Q: What does PBEsol give for LiLaVAs2 [Pmmm] (spins ferromagnetic)?
A: The magnetization M is 0.41 μB/atom.

Task: estimate the r2SCAN result for orthorhombic CrCuAgO₃ [Pnna].
Answer: magnetization M 0.33 μB/atom

Q: What does r2SCAN give for TaVN2 [P4/mmm]?
A: The magnetization M is 0.51 μB/atom.

Task: estimate the MS2 result for ScMn2AlC [P4/mmm] (spins ferromagnetic).
Answer: magnetization M 0.55 μB/atom

Task: estimate the r2SCAN result for orthorhombic Pd₃Fe₂Mn [Pmmm].
Answer: magnetization M 1.87 μB/atom

Task: estimate the PW91 result for hexagonal Sn₂Cu₃Mn₃ [P6̄m2].
Answer: magnetization M 0.96 μB/atom

Q: What does LAK give for tetragonal Cu₃Pt₂Co₃ [P4mm]?
A: The magnetization M is 0.82 μB/atom.

Task: estimate the r2SCAN result for cubic FeSi (iron monosilicide) [Fm3̄m] (remark: not the ground state).
Answer: magnetization M 1.00 μB/atom
When FeSi (phase not stated) is measured, the saturation moment per atom is 0.1 μB (5 K, disordered alloy, per Fe atom, magnetisation measurements).

Task: estimate the PBE result for monoclinic FePd₂LiO₄ [C2/m] (+3% (010) biaxial strain).
Answer: magnetization M 0.29 μB/atom

Task: estimate the PBE result for tetragonal Pd₃Co₄Fe₇ [P4/mmm] (using the Fe₇Co₄Ni₃ cell parameters).
Answer: magnetization M 1.94 μB/atom

Q: What does HSEsol give for LiErSe2 [R-3m]?
A: The magnetization M is 0.75 μB/atom.

Task: estimate the LDA result for Mn3Co3Sn2 [Amm2] (-2% biaxial strain in the (001) plane).
Answer: magnetization M 1.10 μB/atom